crystal; symmetry; system; theory; result
TaTiCo6; Pmm2; -; PBEsol+DMFT; "largest long-lived d-shell local moment in the paramagnetic state 0.544 μB; largest instantaneous d-shell magnetic moment 1.611 μB; mass enhancement m*/m 1.775"
V4Pt5Au(110) surface; P4/mmm; film 3.8 angstroms in thickness; PBEsol+DMFT; "largest long-lived d-shell local moment in the paramagnetic state 0.833 μB; largest instantaneous d-shell magnetic moment 2.115 μB; mass enhancement m*/m 1.584"
CoPd3Ni3(11-20) surface; R3m; film 3.9 angstroms in thickness; PBEsol+DMFT; "largest long-lived d-shell local moment in the paramagnetic state 1.654 μB; largest instantaneous d-shell magnetic moment 1.915 μB"
NdNiSb2; P4/nmm; -; PBEsol+DMFT; "largest long-lived d-shell local moment in the paramagnetic state 0.085 μB; largest instantaneous d-shell magnetic moment 0.958 μB; mass enhancement m*/m 1.208"
Co2Pt(001) surface; I41/amd; film 5.5 angstroms in thickness; PBEsol+DMFT; "largest long-lived d-shell local moment in the paramagnetic state 1.627 μB; largest instantaneous d-shell magnetic moment 1.905 μB"
NiCu; R-3m; Co on the Ni site (next to 3 Cu and 9 Ni), Co doping level: 25%; PBEsol+DMFT; "largest long-lived d-shell local moment in the paramagnetic state 1.047 μB; largest instantaneous d-shell magnetic moment 1.686 μB"
CaNi2O5; Pmmn; -; PBEsol+DMFT; "largest long-lived d-shell local moment in the paramagnetic state 1.014 μB; largest instantaneous d-shell magnetic moment 1.409 μB; mass enhancement m*/m 3.537"
AgCu2MnSe4; I-42m; Cd on the Ag site, 1/4 substitution; PBEsol+DMFT; "largest long-lived d-shell local moment in the paramagnetic state 3.222 μB; largest instantaneous d-shell magnetic moment 3.498 μB"
Co7P4; P-6m2; neutral H interstitial, 33-atom simulation cell; PBEsol+DMFT; "largest long-lived d-shell local moment in the paramagnetic state 0.581 μB; largest instantaneous d-shell magnetic moment 1.470 μB"
Fe2Co3Pt5; P4/mmm; Ir on the Pt site (site 1 of 3), Ir doping level: 20%; PBEsol+DMFT; "largest long-lived d-shell local moment in the paramagnetic state 2.485 μB; largest instantaneous d-shell magnetic moment 2.753 μB"
Na2CdMnCl6; R3; neutral Mn interstitial, 30-atom cell; PBEsol+DMFT; "largest long-lived d-shell local moment in the paramagnetic state 4.871 μB; largest instantaneous d-shell magnetic moment 4.884 μB"
NiCu8(001) surface; I4/mmm; film 3.6 angstroms in thickness; PBEsol+DMFT; "largest long-lived d-shell local moment in the paramagnetic state 0.335 μB; largest instantaneous d-shell magnetic moment 0.969 μB; mass enhancement m*/m 1.524"